Computed values

Formula	Space group	Case	Theory	Result
Na2Te4O11	Imm2, #44	-	r2SCAN meta-GGA	εs 15.6
Sc2B	Pnma, #62	-	r2SCAN meta-GGA	magnetic moment per atom 0.00 Bohr magnetons per atom
ScReGe2	Pbam	-	r2SCAN meta-GGA	magnetic moment per atom 0.00 Bohr magnetons per atom
LiTiBO4	I-4, #82	-	r2SCAN meta-GGA	average volume per atom 10.7 Å3/atom
Bi2Ga2Te5	P-3m1, #164	-	r²SCAN+D4	ρ 6.61 g/cm3; energy relative to competing phases 21 meV atom⁻¹
LuNiSi3	Cmmm, #65	-	phonons alone in r²SCAN, at 300 K	r2SCAN electron mean free path at 300 K 9.1 nm
WOSBr6	C2, #5	-	r²SCAN+rVV10	ρ 4.69 g/cm3; energy relative to competing phases 49 meV atom⁻¹; cohesive energy Ec 3.21 eV atom⁻¹
YS2F	Cmmm, #65	-	r²SCAN+rVV10	ρ 3.06 g/cm3; energy relative to competing phases 417 meV atom⁻¹; cohesive energy Ec 4.98 eV atom⁻¹
WOSCl6	C2, #5	-	r2SCAN meta-GGA	magnetic moment per atom 0.00 Bohr magnetons per atom
Ta2B	I4/mcm, #140	-	r2SCAN meta-GGA	current spin polarization P (majority minus minority) 0.0 %; min. plasma freq. over all directions 3.68 eV; plasma frequency maximized over polarization directions 6.03 eV; resistivity scaling figure of merit ρ0 × λ 12.4 10⁻¹⁶ Ω m²; ρ0λ along the optimal transport axis 7.6 10⁻¹⁶ Ω m²; highest ρλ among the transport axes 18.3 10⁻¹⁶ Ω m²
BaYSi4	P6/mmm, #191	wavelength: 633, thickness: 10	PBE, from the optical spectrum	Drude plasma energy ħω_p 4.60 eV
LiPd2CuH	P4/mmm, #123	-	r2SCAN meta-GGA	formation enthalpy -0.29 eV atom⁻¹
BaSbO3	Fm-3m	-	r²SCAN+rVV10	ρ 6.74 g/cm3; energy relative to competing phases 39 meV atom⁻¹; cohesive energy Ec 4.99 eV atom⁻¹
CaZnSi2	Cmcm	-	DFT-LDA	wavenumber of the lowest optical phonon at the Γ point -30 1/cm; ω_max(Γ) without LO-TO splitting 483 1/cm
Li4ZnN2	R-3m	-	derived from HSE06 and from r²SCAN's bands fitted to HSE06's (with spin-orbit coupling)	calculated E_gap with SO coupling 2.06 eV
CaHfN2	P4/nmm, #129	-	HSE06 hybrid DFT	magnetic moment per atom 0.00 Bohr magnetons per atom